{"compound": "P-Cu2S4W", "system": "2D sheet, 3 layers", "method": "r2SCAN+D3(BJ)", "electron affinity χ [eV]": 4.2}
{"compound": "wurtzite CdTe(10-10)", "system": "8.1 Å film", "method": "DFT (r2SCAN)", "electron affinity χ [eV]": 3.7, "observed": "CdTe (F-43m): electron affinity = 4.4 eV (approximate value)"}
{"compound": "ordered Ge0.5Si0.5O2(110)", "space_group": "C2221, #20", "system": "5.1 Å film", "method": "PBE+D3(BJ)", "valence band maximum below the vacuum level [eV]": 8.4}
{"compound": "zinc-blende AlP(110)", "system": "5.8 Å film", "method": "DFT-PBE", "valence band maximum below the vacuum level [eV]": 5.6}
{"compound": "ordered Cs0.5Rb0.5Cl(110)", "space_group": "P4/mmm, #123", "system": "10.1 Å film", "method": "PBE+D3(BJ)", "calculated smallest direct gap [eV]": 4.614}
{"compound": "AgAl", "space_group": "P4/mmm, #123", "method": "PBE+D3(BJ)", "mean density of states in a window of roughly ±0.4 eV centred on EF [states/eV per atom]": 0.350}
{"compound": "GaNbSi2(001)", "space_group": "P21, #4", "system": "5.0 Å film", "method": "DFT-PBE", "remark": "doubtful", "mean density of states in a window of roughly ±0.2 eV centred on EF [states/eV per atom]": 0.385}
{"compound": "Al3PAsSb", "space_group": "P3m1", "method": "DFT (r2SCAN)", "lattice constant a [angstrom]": 4.080, "c lattice constant [angstrom]": 10.04}
{"compound": "HfZrO4", "system": "(001) film, about 8 Å thick ({101} on the underlying tetragonal axes), with Se for the outermost O", "method": "HSE06@PBE", "valence band maximum below the vacuum level [eV]": 7.0}
{"compound": "ordered In0.25Ga0.75S", "space_group": "P3m1, #156", "system": "neutral missing S atom (site 4 of 4), 32-atom cell", "method": "r2SCAN+D3(BJ)", "average outward breathing displacement of the defect's nearest neighbours [angstrom]": -0.138, "maximum atomic displacement in the host lattice [angstrom]": 0.139}
{"compound": "double perovskite Ba2MoNiO6", "system": "neutral missing Ba atom, 30-atom cell", "method": "DFT-PBE", "calculated electronic gap between occupied and empty levels [eV]": 0.000}
{"compound": "monoclinic NaOH", "space_group": "P21/m", "system": "neutral O interstitial, 24-atom cell, from the pure elements", "method": "WC", "remark": "doubtful: it includes the strain energy of another functional's geometry", "energy of formation [eV]": 1.9}